First-principles data

Calculations on a vacuum-separated HfO2 (100) slab containing 8 cation planes and constructed from the tetragonal structure (space group P42/nmc) (indexed on a 3.6 × 3.6 × 5.2 Å cell, with 1 H2O taken up on each face per 37 Å² cell) with r²SCAN+rVV10 (remark: not checked against measurements; it may have no barrier to the lower form; sensitive to the arrangement of H; only metastable) yield a ⟨M–O⟩ bond length of 3-coordinated O at the lower-vacuum-level termination of 2.10 Å, a mean Bader charge on O atoms coordinated by 3 cations on the lower-vacuum-level face of -1.31 e, a mean bond length of OH with 1 nearest-neighbour cation at the face of lower vacuum energy of 2.01 Å, a mean net charge per OH from Bader analysis (bound to 1 cation, lower-vacuum-level face) of -0.68 e, a mean bond distance of OH bridging 2 cations on the side with the lower vacuum level of 2.19 Å and an atoms-in-molecules (AIM) charge averaged over OH species bonded to 2 cations on the face with the lower-lying vacuum level of -0.70 e.